Computed values

rev-vdW-DF2 run on splitting of surface-bound TaBr5 into adsorbed TaBr4 and one bromine adatom on the silicon-terminated (10-12) face of TaSi2 precovered with 7.9 chlorine atoms per square nanometer, surface cell area 1.53 nm² (remark: this method missed its lab check on clean surfaces' barriers; the surface itself rearranges; counts from the reactant's rearranged layer; the top may be too high, as its layer is in a higher form than the reactant's; may include a further rebuilding of the surface) finished: energy of the transition state relative to the gas-phase reactant = 0.71 eV
RPBE//rev-vdW-DF2 run on reaction Si2H6* → 2 SiH3* on Si-terminated C54-TiSi2(111) precovered with 15.4 F per nm², surface cell area 1.36 nm² (remark: the layer has a lower arrangement that the search missed; the surface itself rearranges; counts from the reactant's rearranged layer; the top may be too high, as its layer is in a higher form than the reactant's; may include a further rebuilding of the surface; only an estimate, as no saddle converged) finished: energy of the transition state relative to the gas-phase reactant = 3.47 eV